Calculations on Mg on W's site at the top of the slip by 1/2[1-11] on (110) in W (Im-3m) with PBEsol on r2SCAN geometries (remark: not checked against measurements; the reference site may not be converged) yield a segregation energy (on the site nearest the fault plane, negative if bound) of -0.429 eV.
Calculations on the gas-phase dissociative ionization e⁻ + GeEt2Cl2 → GeEtCl2 + C2H5⁺ + 2 e⁻ with ωB97M-V//ωB97X-D3(BJ) (remark: not checked against measurements) yield a thermochemical threshold energy at 0 K of 11.20 eV.
Calculations on the reaction In* + iPrOH(g) → In(OiPr)* + H* (on O) at a top In atom (originally bonded to 5 O) on bare (111) facet of bixbyite-structured In2O3 (periodic surface cell, 1.78 nm² in area) with HSE06-D3(BJ)//r2SCAN+rVV10 (remark: not checked against measurements; a state may be metastable) yield a reaction energy of the ligand's uptake of -0.83 eV.
Calculations on the gas-phase dissociative electron attachment e⁻ + SiEt(OMe)3 → Si(OMe)3⁻ + C2H5 with r2SCAN-D4//ωB97X-D3(BJ) (remark: not checked against measurements) yield a thermochemical threshold energy at 0 K of 2.36 eV.
With ωB97X-D3(BJ), we obtain for gaseous MoClBr (name: bromochloromolybdenum) a Hirshfeld charge on the Mo atom of 0.48 e, a Hirshfeld charge on the Cl atom of -0.25 e, a Hirshfeld charge on the Br atom of -0.23 e, a Hirshfeld spin population on the Mo atom of 3.75, a Hirshfeld spin population on the Cl atom of 0.13 and a Hirshfeld spin population on the Br atom of 0.12.
With LAK, we obtain for a TiN(001)/a-Al2O3/TiN(001) stack with 5.2 × 10¹⁴ cm⁻² of additional O (heterointerface 1) (remark: one small model of the interface; the same calculation in HSE06 failed its lab check) an electron barrier from the Fermi level to the oxide's CBM of 3.18 eV.
Calculations on the reaction Rh(Me-amd)(CO)2* + O* → Rh(CH3NC(CH3)NCH2)(CO)2* + OH* on Rh(111) (Me-amd: N,N'-dimethylacetamidinate) with harmonic transition-state theory on RPBE//rev-vdW-DF2 (remark: a bond is so stretched that an adsorbate may be little more than its pieces; a ligand is bound by another atom than usual) yield a log10 of the backward rate constant in s⁻¹ (300 °C, per site at unit coverages) of 5.6.
Calculations on iPrOH adsorbed on fluorinated β-Ga2O3(010), with 2.9 terminal F and 8.7 bridging F per nm² (molecular adsorption, coverage 0.73 nm⁻²) with rev-vdW-DF2//r2SCAN+rVV10 (remark: not checked against measurements; the surface is metastable, as it has a lower form; a bond of the surface opens) yield an adsorption energy (negative if bound) of -1.78 eV.